{"formula": "Au4PdSr", "sg": "P-6m2, No. 187", "xc": "r2SCAN, from the Fermi surface", "⟨ωp⟩ [eV]": 4.99}
{"formula": "Mo3Ta", "sg": "Immm, No. 71", "xc": "r2SCAN, from the Fermi surface", "⟨ωp⟩ [eV]": 7.03}
{"formula": "GaTa4Te4Se4", "sg": "F-43m", "xc": "r2SCAN+rVV10, from the Fermi surface", "⟨ωp⟩ [eV]": 0.63}
{"formula": "AgCu3", "sg": "P4/nmm, No. 129", "xc": "r2SCAN, from the Fermi surface", "⟨ωp⟩ [eV]": 8.62}